{"compound": "gaseous BCl2(OiPr)", "method": "PBE0-D3(BJ)", "shortest B-Cl distance (centre to ligand) [Å]": 1.755, "longest B-Cl distance (centre to ligand) [Å]": 1.765, "B-O distance (centre to ligand) [Å]": 1.329, "intrinsic atomic orbital charge on the central B [e]": 0.34, "Bader charge on the central B [e]": 2.18}